Computed values

SiHF on the Si-terminated (110) surface of Mo3Si by rev-vdW-DF2 (remark: this method missed its lab check; some starts fell apart, so it may be short-lived) -> formation energy (against HF(g), SiH4(g) and H2(g)) -2.03 eV
Si0.5Ge0.5(100)-p(2×2) (bare surface, buckled dimers), SiH3Cl adsorbed, 1.22 nm² cell by optB88-vdW//r²SCAN+rVV10 (remark: not checked against measurements; one random arrangement of the alloy) -> molecular adsorption energy (negative if bound) -0.49 eV
added In atom in a-InGaZnO4, charge +3, Fermi level at mid-gap, mean over cells' lowest sites by HSE06 on r²SCAN geometries (remark: not checked against measurements; a learned potential made the glass) -> solution energy (against a free In atom) -5.49 eV
LiZnGe [No. 187], r2SCAN structure by PBEsol -> mean Fermi velocity 8.27 ×10⁵ m/s